{"compound": "As₂₄CuGa₃₁Sb₈", "space_group": "R3m", "method": "r2SCAN+rVV10", "magnetization M [μB per atom]": 0.00}
{"compound": "PbPrRh₂", "space_group": "Fm3̄m", "method": "r2SCAN", "remark": "4f moments left out", "magnetization M [μB per atom]": 0.18}
{"compound": "As₃Ca₂InPt₇", "space_group": "I4̄m2", "method": "r2SCAN", "magnetization M [μB per atom]": 0.00}
{"compound": "Ag(C₆H₆)(ClO₄)", "space_group": "Cmcm", "method": "r2SCAN+rVV10", "magnetization M [μB per atom]": 0.00}
{"compound": "PtSr₃", "space_group": "P6₃22", "method": "r2SCAN", "magnetization M [μB per atom]": 0.00}
{"compound": "CN₂O₂Tm₂", "space_group": "P3̄m1", "method": "r2SCAN", "remark": "4f moments left out", "magnetization M [μB per atom]": 0.00}
{"compound": "TlRe6Se8Cl3", "space_group": "P-1", "method": "r2SCAN+rVV10", "magnetization M [μB per atom]": 0.00}
{"compound": "Cu3BSe4", "space_group": "I-42m", "method": "r2SCAN", "magnetization M [μB per atom]": 0.00}
{"compound": "CaNiP2O7", "space_group": "P-1", "method": "r2SCAN+U", "magnetization M [μB per atom]": 0.00}
{"compound": "O₆SnTi₂", "space_group": "P4₂/mnm", "method": "r2SCAN+rVV10", "magnetization M [μB per atom]": 0.00}
{"compound": "2H-MoSe₂", "space_group": "P6₃/mmc", "method": "r2SCAN+rVV10", "magnetization M [μB per atom]": 0.00}
{"compound": "Hf₁₅N₈Sc", "space_group": "Imm2", "method": "r2SCAN", "magnetization M [μB per atom]": 0.00}